r2SCAN+D3(BJ) gives the (001) surface of ScAgTe2 [P-421m] (13.7 Å film) an ionization energy of 5.30 eV. HSE06 hybrid DFT gives a (110)-cut slab of InGaAs2 (about 8 Å thick) an ionization energy of 5.31 eV. HSE06+D3(BJ) gives an ultrathin sheet of orthorhombic BiSF [Pnma, #62] (1 layer) an ionization energy of 6.58 eV. DFT-LDA gives the orthorhombic Hg3Zn2Te5(010) surface [Imm2, #44] (11.2 Å film) an ionization energy of 5.17 eV. PBEsol+D3 gives an ultrathin sheet of monoclinic B7N4P3 [Cm, #8] (2 layers) (remark: doubtful) an ionization energy of 4.30 eV. rev-vdW-DF2 predicts that an ultrathin sheet of orthorhombic palladium disulfide [Pbca, #61] (2 layers) has an ionization energy of 5.37 eV. DFT-LDA predicts that a (11-20)-cut slab of HgZn2S3 (about 8 Å thick (on the ordered crystal's own axes), with Te for the outermost S) has an ionization energy of 5.84 eV. TASK predicts that the orthorhombic MgHgS2(010) surface [Pmc2_1, #26] (7.0 Å film) has an ionization energy of 6.51 eV. v2-sregTM predicts that the trigonal HgBi2(11-20) surface [P-3m1, #164] (9.0 Å film) has an ionization energy of 4.30 eV. HISS+SOC predicts that a (001)-oriented surface of triclinic lithium cadmium borate (LiCdBO3) [P-1, #2] (5.5 Å film) has an ionization energy of 7.49 eV. HSE06 hybrid DFT predicts that a (110)-oriented surface of monoclinic calcium pyrotantalate (Ca2Ta2O7) [C2/m, #12] (5.4 Å film) has an ionization energy of 7.83 eV. rVV10 predicts that an ultrathin sheet of monoclinic bismuth diselenide (BiSe2) [C2/m, #12] (3 layers) has an ionization energy of 5.00 eV. DFT (PBEsol) gives the monoclinic Ga3Al2As4Sb(010) surface [Cm, #8] (4.1 Å film) an ionization energy of 5.28 eV. HISS gives the tetragonal AlB2N2P(100) surface [I-4m2, #119] (8.9 Å film) an ionization energy of 5.21 eV. r2SCAN+D3(BJ)+SOC gives the monoclinic Ba2CdB2O6(100) surface [C2/m, #12] (8.5 Å film) an ionization energy of 4.29 eV. rSCAN predicts that the tetragonal Mg5S4Se(100) surface [I4/mmm, #139] (3.7 Å film) has an ionization energy of 5.37 eV. sX-LDA gives the monoclinic Ge3Si(010) surface [P2_1/m, #11] (11.8 Å film, hydrogen-capped) an ionization energy of 4.69 eV. DFT (PBEsol) predicts that the orthorhombic Ag3PTe4(100) surface [Pmn2_1, #31] (4.3 Å film) has an ionization energy of 4.68 eV. r2SCAN+rVV10 predicts that the monoclinic In2GaAlSe6(010) surface [C2/c, #15] (8.2 Å film) has an ionization energy of 5.95 eV. r2SCAN+rVV10 predicts that an ultrathin sheet of hexagonal nickel chloride (NiCl2) [P6_3mc, #186] (3 layers) has an ionization energy of 7.25 eV. r2SCAN meta-GGA gives a (10-10)-oriented surface of rhombohedral zinc hexafluorostannate (ZnSnF6) [R-3, #148] (7.6 Å film) an ionization energy of 8.84 eV. rev-vdW-DF2 gives the tetragonal YScN2(001) surface [I4_1/amd, #141] (11.6 Å film) an ionization energy of 3.55 eV. vdW-DF2 gives the orthorhombic LuInO3(100) surface [Pnma, #62] (11.4 Å film) an ionization energy of 6.31 eV. r2SCAN meta-GGA predicts that the monoclinic RuPS(001) surface [P2_1/c, #14] (10.8 Å film) has an ionization energy of 5.33 eV. HSE06 hybrid DFT gives the (100) surface of IrF4 [Fdd2] (14.0 Å film) an ionization energy of 7.61 eV. r2SCAN meta-GGA gives a (100) film of Rb2NiH4 (about 9 Å thick (on the ordered crystal's own axes), with F for the outermost H) an ionization energy of 4.09 eV. HSE06 hybrid DFT gives the orthorhombic perovskite barium hafnium sulfide(001) surface (3.5 Å film) an ionization energy of 5.32 eV. HISS gives the (11-20) surface of Cd2ZnSe3 [P3m1] (8.4 Å film) an ionization energy of 6.61 eV. r2SCAN+D4 predicts that the trigonal Na6OTe2(10-10) surface [P-3m1, #164] (17.6 Å film) has an ionization energy of 4.65 eV. HSEsol predicts that the tetragonal Mg2CuInS4(100) surface [I-42m, #121] (14.0 Å film) has an ionization energy of 5.80 eV. LAK gives a (010)-oriented surface of monoclinic lead hafnate (PbHfO3) [P2_1/m, #11] (6.9 Å film) an ionization energy of 5.74 eV. r2SCAN meta-GGA predicts that the orthorhombic Ca3InN3(001) surface [Cmcm, #63] (7.5 Å film) has an ionization energy of 3.64 eV.